Calculations on an isolated neutral N–Mg atom pair (lowest state found, classical two-body scattering using the repulsive portion of V(R), COM collision energy) with scalar-relativistic CCSD(T) (remark: not checked against measurements; less sure, as one determinant describes the pair poorly) yield a momentum-transfer cross section (at 100 eV) of 1.75 Å², a momentum-transfer cross section (at 300 eV) of 0.879 Å², a momentum-transfer cross section (at 1000 eV) of 0.373 Å² and a momentum-transfer cross section (at 3000 eV) of 0.135 Å².
With scalar-relativistic PBE0, we obtain for an isolated neutral K–In atom pair (lowest state found, classical two-body scattering using the repulsive portion of V(R), COM collision energy) (remark: not checked against measurements) a momentum-transfer cross section (at 100 eV) of 4.51 Å², a momentum-transfer cross section (at 300 eV) of 2.64 Å², a momentum-transfer cross section (at 1000 eV) of 1.38 Å² and a momentum-transfer cross section (at 3000 eV) of 0.684 Å².